DFT results

When Rb3NbO4 (I-42m) (+4.5% (100) biaxial strain, out-of-plane dimension fixed) is calculated with evGW0@r²SCAN, the computed direct band gap is 5.124 eV.
We ran PET-OMAD-S (machine-learned potential) on ordered Na0.5Li0.5ScS2 (P3m1) (-1.5% equibiaxial strain in (0001)) and found that its volume is 18 Å3/atom.
When ordered Hf0.5Ti0.5MoSi2 (Pmm2) (pressure: 4.5 GPa) is calculated with r²SCAN, the longest Hf bond length in the first coordination shell is 3.150 Å and the (V − V0)/V0 is -2.655 %.
We ran GGA-PBEsol on MnAl (Pm-3m) (spins up-up-down-down) and found that its magnetic moment per atom is 0.0 Bohr magnetons per atom.
When Sc2Si4O11 (P-1) is calculated with r²SCAN+D3(BJ), the me* is 1.62 m0.
When CdSe2 (Fm-3m) is calculated with HSEsol, the computed band-gap energy is 0.0 eV.
When CoPt7 (Fm-3m) (+1% biaxial strain in the (001) plane) is calculated with DFT-LDA, the average in-plane stress (tensile positive) is 3.181 GPa.
We ran r²SCANh on SiH2Br2 (C2/c) and found that its computed direct band gap is 6.076 eV.
When RuCrIr6 (P4/mmm) is calculated with PET-OMat-S (machine-learned potential) (remark: not the ground state), the compression modulus is 318 GPa.
When V11Ni (Immm) is calculated with GGA-PBEsol, the DOS within ~0.4 eV of EF is 1.229 states/eV per atom, the Hill shear modulus is 47.56 GPa, the Hill Young's modulus EH is 132.3 GPa, the Poisson's ratio (Hill) is 0.391, the polycrystalline longitudinal sound velocity is 6.258 km s⁻¹ and the aggregate shear-wave velocity VS is 2.652 km s⁻¹.
We ran r²SCAN on LaSc2ZnN (P4/mmm) and found that its DOS within ~0.2 eV of EF is 0.761 states/eV per atom, its Hill shear modulus is 51.42 GPa, its Hill Young's modulus EH is 129.0 GPa, its elastic modulus C11 is 158.9 GPa, its elastic modulus C12 is 76.35 GPa and its elastic modulus C13 is 32.93 GPa.
We ran r²SCAN on BaPbCo2O6 (P-6m2) (spin-unpolarized) and found that its a-axis lattice constant is 5.529 Å, its length of lattice vector c is 4.751 Å, its density ρ is 7.372 g/cm3 and its mean nearest-neighbour distance is 2.047 Å.
When LaZn4 (Cmcm) (shear strain of +3.6% between the [001] and [100] directions) is calculated with vdW-DF, the computed band-gap energy is 0.0 eV.
When GaB3N4 (Imm2) (pressure: 2 GPa) is calculated with r²SCAN+D3(BJ) (remark: doubtful), the hole effective mass (harmonic mean over directions) is 0.740 m0.
When Ti2TaC (P63/mmc) (at 20 GPa) is calculated with PBEsol+DMFT, the maximum dynamically screened moment of a d shell in the paramagnetic state is 0.101 Bohr magnetons, the maximum equal-time d-shell moment is 1.551 Bohr magnetons and the m*/m_band is 1.069.
We ran vdW-DF-cx on NbCrB2 (Amm2) and found that its volume is 10 Å3/atom.